First-principles data

trigonal MnFePtNi9 (#156)
functional: DFT (PBEsol)
formation energy: -0.1 eV per atom

orthorhombic WCrGe2Si2 (#38), biaxially strained by +1% in the (001) plane
functional: r2SCAN+SOC
remark: doubtful
density of states within about 0.2 eV of the Fermi level: 0.102 states/eV per atom

Al4PAs2Sb (Pmm2)
functional: PBE+D4
hole mass (harmonic mean over directions): 0.348 m_e

cubic Li3BIn (#221), with the lattice vectors of Sc3BIn
functional: MACE-MPA-0 (machine-learned potential)
longitudinal speed of sound in a polycrystal: 2.907 km/s
transverse speed of sound in a polycrystal: 1.722 km/s
elastic Debye temperature: 208.8 K

Cr4NbN5 (Immm)
functional: DFT (PBEsol)
volume: 9 Å³ per atom

rhombohedral Ge2ZrTiO6 (#160)
functional: SevenNet-0 (machine-learned potential)
formation energy: -2.3 eV per atom

monoclinic Ga6AlN7 (#12)
functional: DFT (PBE)
volume: 10 Å³ per atom

T′-La2CuO4 (I4/mmm)
functional: DFT (PBEsol)
remark: doubtful
density of states within about 0.2 eV of the Fermi level: 0.126 states/eV per atom